InGa3P2Sb2 (space group Cmm2) by SG4 -> formation energy -0.11 eV per atom
UGeS (space group No. 129) by rVV10 -> formation energy -1.13 eV per atom
LiVNO (space group Pmmn) by RPA@r²SCAN (remark: doubtful: it includes the strain energy of another functional's geometry) -> formation energy -1.68 eV per atom
Os₄Pd₅ (space group No. 139) by AM05 (remark: doubtful: it includes the strain energy of another functional's geometry) -> formation energy 0.20 eV per atom
RuSnPb (space group No. 46) by PBEsol+SOC (remark: doubtful: it includes the strain energy of another functional's geometry) -> formation energy 0.05 eV per atom
Sc₂Cr₂CSi₂ (space group No. 12) by PBEsol -> formation energy -0.62 eV per atom
NICl6 (space group P-421m) by SevenNet-l3i5+D3(BJ) (machine-learned potential) -> formation energy -0.01 eV per atom
CaPbTl₂Se₂Br₂ (space group No. 160) by r²SCAN+rVV10 -> formation energy -1.26 eV per atom
CuFeCl3Br (space group P1) by PET-OMat-S (machine-learned potential) -> formation energy -0.83 eV per atom
NaLiH₂S₂ (space group No. 6) by r2SCAN -> formation energy -0.84 eV per atom
In₂BAs₃ (space group No. 139) by HSE06 -> formation energy 0.46 eV per atom
BaTeBr6 (space group C2/m) by PBEsol -> formation energy -1.20 eV per atom
Hf4Si2AsS (space group P-6m2) by r2SCAN -> formation energy -1.01 eV per atom
InSbSe₃ (space group No. 156) by HSE06+D3(BJ) (remark: doubtful: it includes the strain energy of another functional's geometry) -> formation energy -0.44 eV per atom
Co₃CuAl₃ (space group No. 160) by HSE06 (remark: doubtful: it includes the strain energy of another functional's geometry) -> formation energy -0.09 eV per atom
VRhPtPd (space group P4mm) by r2SCAN -> formation energy -0.37 eV per atom